DFT results

PET-OMat-S (machine-learned potential) predicts that ordered CdS$_{0.2}$Se$_{0.6}$Te$_{0.2}$ [Imm2] has a formation energy from the elements of -0.58 eV/atom.

rev-vdW-DF2 predicts that Cd$_{3}$Zn$_{3}$S$_{2}$Se$_{4}$ [P3m1] has a mean atomic volume of 25.2 Å3/atom.

rigid-ion Morse (force field) gives Mg3ZnTi2O8 [R-3m] (remark: without LO-TO splitting) a highest-frequency Γ mode without LO–TO splitting of 828 cm⁻¹.

DFT (r2SCAN) predicts that Ba$_{4}$H$_{4}$At$_{3}$I [I4mm] (remark: without LO-TO splitting) has a highest-frequency Γ mode without LO–TO splitting of 819 cm⁻¹.

PBEsol+DMFT predicts that CoIr$_{7}$ [Fm-3m] has a highest long-lived on-site d-electron moment in the paramagnetic (PM) phase of 0.718 μB, a maximum instantaneous local moment of a d shell of 1.598 μB and a mass enhancement m*/m of 1.254.

DFT (r2SCAN) gives PdFeOTe [P4/nmm] (under 4.5 GPa pressure) (remark: doubtful: this method may have relaxed the cell to another structure than the given one) a mean atomic volume of 16.3 Å3/atom.

DFT (PBEsol) gives ordered Sb$_{0.5}$As$_{2.5}$Ga$_{2}$ [R3m] (remark: without LO-TO splitting) a highest-frequency Γ mode without LO–TO splitting of 262 cm⁻¹.

rVV10 gives Mo$_{2}$TiSe$_{6}$ [C2/m] a mean atomic volume of 21.8 Å3/atom.

DFT (PBEsol) gives ordered In$_{0.6}$Al$_{0.4}$P$_{0.4}$Sb$_{0.6}$ [R3m] a mean atomic volume of 28.5 Å3/atom.

OFR2 predicts that SiGe$_{4}$C [P3m1] has a DOS near E$_{F}$ (about ±0.2 eV) of 0.078 states/eV per atom.

PET-MAD-S 1.6 (machine-learned potential) predicts that SrAuSi [I-4m2] has a mean atomic volume of 24.6 Å3/atom.

vdW-DF-cx predicts that ZrAuZn$_{2}$ [Fm-3m] has a DOS near E$_{F}$ (about ±0.2 eV) of 0.500 states/eV per atom and a mean Fermi speed of 4.448 10⁵ m/s.